Calculated properties

Co1 Ru1 Si3 V1 in Pmm2 was studied in GGA-PBEsol, where its energy of formation equals -0.42 eV/atom.
Cd3 Hg1 S3 Se1 in Amm2 was studied in GGA-PBEsol, where its energy of formation equals -0.51 eV/atom.
Within r²SCAN, Sc4AsTe4 in I4/m is found to have an energy of formation of -1.40 eV/atom.
Within PET-OMat-S (machine-learned potential), Ag2 Al2 S1 Te3 in Pc (P1 site ordering, fraction of unlike pairs = 42%) is found to have an energy of formation of -0.44 eV/atom.